crystal, system, theory, remark, result
amorphous TiO2 with 4.1 OH per 100 Å² of surface, "bis(ethylcyclopentadienyl)ruthenium adsorbed on a full inhibitor layer of acetic acid (bound by AcOH + OH* → C2H3O2* + H2O; 4.1 per nm²), surface cell area 1.46 nm²", r2SCAN+rVV10, one patch of a glass that a learned potential made, shortest distance from the molecule's H to an inhibitor's O 2.40 Å; precursor Ru height above the top non-hydrogen atom of the undisturbed layer 0.0 Å; sum of the Bader net atomic charges over the adsorbed molecule 0.02 e
bare Ru(0001), "bis(ethylcyclopentadienyl)ruthenium adsorbed on a full inhibitor layer of butanal (bound by butanal → C4H7O* + ½ H2; 3.8 per nm²), less one molecule per cell,, 1.57 nm² cell", r2SCAN+rVV10, "the inhibitors move aside, over an unknown barrier", shortest distance from the molecule's H to an inhibitor's O 2.21 Å; precursor Ru height above the top non-hydrogen atom of the undisturbed layer 1.0 Å; sum of the Bader net atomic charges over the adsorbed molecule -0.01 e
amorphous SiO2 with 4.1 OH per 100 Å² of surface, "(cyclopentadienyl)tris(dimethylamido)hafnium adsorbed on a full inhibitor layer of methanesulfonic acid (bound by MeSO3H + OH* → CH3SO3* + H2O; 3.4 per nm²), less one molecule per cell,, surface cell area 1.45 nm²", r2SCAN+rVV10, one patch of a glass that a learned potential made; the slab has a lower form, shortest distance from the molecule's H to an inhibitor's O 2.45 Å; precursor Hf height above the top non-hydrogen atom of the undisturbed layer 1.6 Å; sum of the Bader net atomic charges over the adsorbed molecule 0.03 e
wurtzite CoO(0001) with 5.7 bridging OH per nm² (a model of native cobalt oxide), "bis(ethylcyclopentadienyl)ruthenium adsorbed on a full inhibitor layer of acetic acid (bound by AcOH + OH* → C2H3O2* + H2O; 5.7 per nm²), less one molecule per cell,, surface cell area 1.40 nm²", r2SCAN+rVV10, -, shortest distance from the molecule's H to an inhibitor's O 2.41 Å; precursor Ru height above the top non-hydrogen atom of the undisturbed layer 1.2 Å; sum of the Bader net atomic charges over the adsorbed molecule 0.02 e